Formula  Space group  Case  Method  Voigt–Reuss–Hill shear modulus [GPa]  Hill-averaged Young's modulus [GPa]  VRH Poisson's ratio  Longitudinal sound velocity v_l (polycrystalline) [km s⁻¹]  Polycrystalline shear wave velocity [km s⁻¹]  Debye temperature derived from elastic moduli [K]
CaLaPbSn5  Pmmm  2 + 2 superlattice  PET-OMat-S (machine-learned potential)  18.43  48.82  0.325  3.133  1.596  175.1